DFT results

Na$_{2}$ZrAs$_{2}$ [P-3m1, No. 164]; r²SCAN; cell volume per atom 22.9 A^3/atom
Fe$_{2}$Sb [P4/nmm, No. 129]; r²SCAN; cell volume per atom 16.3 A^3/atom